crystal, space group, system, method, result, experiment
BAs, Fmm2, -, HSE03, calculated smallest direct gap 0.952 eV, "BAs (F-43m): smallest direct gap = 4.12 eV (298 K, ellipsometry)"
trigonal Al1 Cu1 Te2, #156, -3% equibiaxial strain in (0001), PET-OMAD-S (machine-learned potential), volume 26 Å³ per atom, -
monoclinic N6 Ti5 Zr1, #12, -2% equibiaxial strain in (001), PBE, "density of states within about 0.4 eV of the Fermi level 0.405 states/eV per atom; energy relative to the unstrained cell 15.38 meV/atom; mean in-plane stress, positive in tension -12.76 GPa", -
orthorhombic Co1 Fe2 Mn1, #71, -, PBE, density of states within about 0.2 eV of the Fermi level 0.971 states/eV per atom; mean Fermi velocity 2.774 10⁵ m/s; spin polarisation near the Fermi level 33.45 %; largest spin moment on one atom 2.204 μB, -
trigonal Bi2 Ni6 Sc1, #156, -, PBE, volume 15 Å³ per atom, -
HfTaSe2Te2, -, sheet, PBEsol, density of states within about 0.2 eV of the Fermi level 0.474 states/eV per atom, -
monoclinic ordered Hf0.5Zr0.5Cl4, #3, +0.75% equibiaxial strain in (001), PBE+D3(BJ), volume 28 Å³ per atom, -
h-BN-type MgO, -, -1.6% equibiaxial strain in (11-20), GW (G0W0 from PBE), calculated band gap 5.6 eV, "unstrained MgO (cubic, Fm-3m): band gap = 7.5 eV"